Simulation summary

| compound | theory | excess volume [Å] | specific resistance [fΩ m²] |
|---|---|---|---|
| Σ11(113) grain boundary in copper with sulfur occupying interstitial position 2 | r²SCAN | 1.66 | 1.135 |
| Σ13(510) grain boundary in tungsten with fluorine segregated to interstitial site 1 | r²SCAN | 0.470 | 1.333 |
| Σ19(331) copper grain boundary containing an interstitial oxygen impurity at site 1 | r²SCAN | 0.434 | 0.776 |
| Σ11(332) grain boundary in W with P at interstitial site 2 and F at interstitial site 3 | r²SCAN | 1.09 | 2.016 |
| (10-12) grain boundary in Ru with O substituted at the large-volume site | r²SCAN | 1.02 | 0.764 |
| Cu Σ11(332) GB with a loose-site vacancy | r²SCAN | 0.607 | 0.293 |
| a (10-13) grain boundary in Ru with O in hole 1 and C for its roomy atom and S for its tight atom | r²SCAN | 1.88 | 1.365 |
| (10-12) ruthenium grain boundary decorated with an interstitial C atom in void 1 and a substitutional O atom on the dilated lattice site | r²SCAN | 1.33 | 1.115 |